{"formula": "Bi2O2Se", "sg": "I4/mmm, tetragonal", "case": "(101) slab, 7.4 Å thick layer", "xc": "PBE+D3(BJ)", "calculated bandgap [eV]": 1.7}
{"formula": "ordered In0.2Al0.8P0.5As0.5", "sg": "Cm, monoclinic", "xc": "PBE", "calculated bandgap [eV]": 1.2}